[GGA-PBEsol] Al3B3As4Sb2 [P3m1], -1.5% biaxial strain in the (0001) plane (remark: without LO-TO splitting): highest phonon wavenumber at q = 0 (without LO–TO splitting) = 615 cm⁻¹